With r2SCAN, we obtain for an O atom (bonded to 1 Ga and 2 Zn at 1.83 to 1.93 Å) in non-crystalline InGaZnO4 formed by cooling at 3 kelvin per picosecond (defect-free, quenched sample 1) (remark: such values missed their lab check; a learned potential made the glass) a ¹⁷O C_Q of 3.32 MHz and an asymmetry η_Q of the quadrupole coupling tensor of 0.28.